Calculated properties

Calculations on the surface step cyclo[CH(SiH$_2$)CHCHCHCH]* → (Cp)* + SiH$_2$* on the Si-terminated C54-TiSi$_2$(111) surface with rev-vdW-DF2 yield a Si-C distance in the transition state (breaking bond) of 2.12 Å, a magnitude of the transition state's imaginary frequency (rigid slab) of 61 cm-1, a net Bader charge on the adsorbate in the transition state of -0.35 e and a zero-point correction to the forward barrier of -0.04 eV.